Computed values

Crystal & Symmetry & Theory & ρ$_{calc}$ [g/cm³] & ΔE vs. competing phases [meV/atom] & Cohesive energy (E$_{coh}$) [eV atom⁻¹] \\
\hline
rhombohedral TiAl$_{8}$C$_{7}$ & R$\bar{3}$m, No. 166 & r²SCAN & 3.20 & 38 & 5.70 \\